Calculated properties

Si(100)-(2×1), with one H on each dimer atom, etch step (*Si)2(*SiH)SiH + F2(g) → (*Si)(*SiH)SiHF + *SiF (F2 breaking the Si-Si back bond), 1.18 nm² cell by r2SCAN+rVV10 => length of the new Si-F bond in the product (shorter of two) 1.60 Å, length of the new Si-F bond in the product (longer of two) 1.63 Å
OH-covered SiO2 (0001) surface (α-quartz model) with 9.7 silanediol-type hydroxyls per nm², counted as OH, etch step (*O)2Si(OH)2 + HF(g) + MeOH(g) → (*O)2SiF(OH) + CH3OH(g) + H2O(g) (HF replacing OH, with MeOH as the proton's relay), 1.44 nm² cell by r2SCAN+rVV10 => length of the Si–F bond formed in the reaction, in the product geometry 1.58 Å
β-Si3N4(0001) with 6.0 OH and 6.0 NH per nm², etch step (*N)2(*NH)Si(OH) + HF(g) → (*N)2SiF(OH)···*NH2 (HF adding across the Si-N back bond (to *NH)), 1.50 nm² cell by r2SCAN+rVV10 (remark: the surface is metastable, as it has a lower form) => r(Si–F) (newly formed bond, product) 1.74 Å, r(N–H) (newly formed bond, product) 1.03 Å
Si0.5Ge0.5(100)-(2×1), with one F on each dimer atom, etch step (*Ge)(*GeF)(*Si)SiF + F2(g) → (*Ge)(*GeF)SiF2 + *SiF (F2 breaking the Si-Si back bond), at the Si that starts bonded to F at 1.59, Si at 2.35, Ge at 2.39 and Ge at 2.47 Å, whose 2.35 Å bond breaks, 1.22 nm² cell by r2SCAN+rVV10 (remark: one random arrangement of the alloy) => length of the new Si-F bond in the product (shorter of two) 1.58 Å, length of the new Si-F bond in the product (longer of two) 1.63 Å